Simulation summary

an adatom of Bi on free-standing monolayer InSe | HSE06 hybrid DFT (remark: such sites, shapes and spins missed their lab check) | height of the Bi atom above the sheet's outer atomic plane (charge +1): 2.43 Å | Bader charge of the Bi atom (charge +1): 0.53 e | net spin moment (charge 0): 3 μB | distance from the Bi atom to its nearest neighbour, Se (charge -1): 2.79 Å | height of the Bi atom above the sheet's outer atomic plane (charge -1): 2.61 Å | Bader charge of the Bi atom (charge -1): 0.22 e
isolated Bi adatom on an unsupported 1T-ZrSe2 monolayer | HSE06 hybrid DFT (remark: such sites, shapes and spins missed their lab check) | height of the Bi atom above the sheet's outer atomic plane (charge +1): 1.70 Å | Bader charge of the Bi atom (charge +1): 0.64 e | net spin moment (charge 0): 1 μB | distance from the Bi atom to its nearest neighbour, Se (charge 0): 2.64 Å | height of the Bi atom above the sheet's outer atomic plane (charge 0): 1.84 Å | Bader charge of the Bi atom (charge 0): 0.38 e
isolated Bi adatom on an unsupported GaSe monolayer | HSE06 hybrid DFT (remark: such sites, shapes and spins missed their lab check) | height of the Bi atom above the sheet's outer atomic plane (charge +1): 2.48 Å | Bader charge of the Bi atom (charge +1): 0.54 e | net spin moment (charge 0): 3 μB | distance from the Bi atom to its nearest neighbour, Se (charge 0): 4.18 Å | height of the Bi atom above the sheet's outer atomic plane (charge 0): 3.57 Å | Bader charge of the Bi atom (charge 0): 0.03 e